We ran PBE+D3(BJ) on a sheet of CdInAlS4 (two layers, parallel, S over S) (remark: doubtful) and found that its E_vac − E_CBM is 4.2 eV.
We ran PBE+rVV10L on an ultrathin sheet of InS and found that its E_vac − E_CBM is 4.6 eV.